MoS2 stack of 5 layers with layer stacking AbA BcB CaC AcA CbC, sites lettered from the bottom, stacking notation starts at the bottom, capitals mark anions by optB86b-vdW (remark: not checked against measurements; this method probably binds layers somewhat too strongly) -> per-interface interlayer cohesive energy 25.26 meV/Å^2